{"compound": "Si(100)(2×1)-Cl, one Cl atop each dimer atom", "system": "etch step (*Ge)2SiCl2 + Cl2(g) → (*Ge)SiCl3 + *GeCl (Cl2 breaking the Si-Ge back bond; once the site has reacted with 1 Cl2; Ge in place of three of the site's Si neighbours), 1.18 nm² slab cell", "method": "ωB97M-V//r2SCAN+rVV10", "remark": "not checked against measurements; includes the strain of a crowded layer", "E_ads before reaction (negative = bound) [eV]": -0.22, "ΔE_rxn (separated reactants → product) [eV]": -2.60}
{"compound": "amorphous SiO2 with 4.1 F per nm²", "system": "etch step (*O)SiF3 + COF2(g) → *OCOF + SiF4(g) (COF2 breaking the last Si-O back bond; once the site has reacted with 1 HF), at the Si that starts bonded to F at 1.56, F at 1.57, F at 1.57 and O at 1.61 Å, whose 1.61 Å bond breaks, 1.45 nm² cell", "method": "rev-vdW-DF2//r2SCAN+rVV10", "remark": "not checked against measurements; one patch of a glass that a learned potential made; one site of one small amorphous model; the surface is metastable, as it has a lower form", "adsorption energy E_ads before reaction (negative = exothermic) [eV]": -0.19, "energy of reaction for infinitely separated reactants and products [eV]": -0.31, "ΔEr for the most favorable site identified (isolated reactants → isolated products) [eV]": -0.38, "ΔE_rxn from isolated reactants to adsorbed products (before desorption) [eV]": -0.64, "E_des of the gaseous product [eV]": 0.34}